a-InGaZnO₄ at a low density of 4.75 g/cm³, Zn atom (neighbours O at 1.91, 1.94 and 2.21 Å; H at 1.55 Å; nearest metal Zn at 2.77 Å; 1.55 Å from the defect) at an O vacancy holding one H (charge -1; as H on metal; the missing O was bonded to 2 In and 1 Zn; nearest metals In at 2.1 Å, In at 2.1 Å, Zn at 2.2 Å, Zn at 2.7 Å and Zn at 3.6 Å) by HSE06 ΔSCF on r²SCAN geometries (remark: not checked against measurements; a learned potential made the glass; metals trap two of the electrons, and in HSE06 such forms are almost never as stable as charge +1; without the cell's charged background, about 0.2 eV higher per unit of positive charge) => Zn 2p core-level binding energy shift relative to the Zn average in the defect-free film -0.42 eV